DFT results

BiInSe3 [C2/m], sheet, 2 layers; r2SCAN+D3(BJ); electron affinity χ 5.17 eV
3R-MoSSe [R3m], 2D slab, 1-layer-thick film; LDA (remark: doubtful); electron affinity χ 3.78 eV
LiYS2 [R-3m], (11-20) surface, 5.8 Å film; PBEsol; electron affinity χ 3.24 eV
BN [P-6m2], 2D slab, 1-layer-thick film; vdW-DF-cx; electron affinity χ 1.71 eV; vs lab value: BN (cubic, F-43m): electron affinity = -0.3 eV
SnCdSSe [R3m], 2D slab, number of layers: 4; rev-vdW-DF2 (remark: doubtful); electron affinity χ 4.42 eV
In3AlGa2Se3Te3, sheet; revPBE+D3 (remark: doubtful); electron affinity χ 4.19 eV
FeAlF5 [Immm], (100)-oriented surface, 9.0 Å slab; PBE; electron affinity χ 4.51 eV
rhombohedral LaGaO3 [R-3c], (11-20) surface, 11.1 Å film; PBEsol+D3; electron affinity χ 3.49 eV